Computed values

Task: estimate the r²SCAN+rVV10 result for HfWAu8 in Cmmm, #65.
Answer: calculated bandgap 0.00 eV

Q: What does HSE12 give for KRhSe2 in R3m, #160 (+3% biaxial strain in the (0001) plane)?
A: The calculated bandgap is 1.87 eV.

Task: estimate the MS1 result for Fe2NiSi in Imm2, #44.
Answer: calculated bandgap 0.00 eV

Q: What does MS1 give for NiAl2 in Fm-3m, #225?
A: The calculated bandgap is 0.00 eV.